{"compound": "GeSi2N4", "space_group": "Pm", "system": "O substituting for N (site 6 of 8), 1 in 16", "method": "PBE", "unit cell dimension a [Å]": 7.800, "b-axis lattice constant [Å]": 2.979, "lattice constant c [Å]": 7.942, "mean distance between the dopant and its 3 nearest neighbours [Å]": 1.888, "relative variation of the volume per atom [%]": 0.704}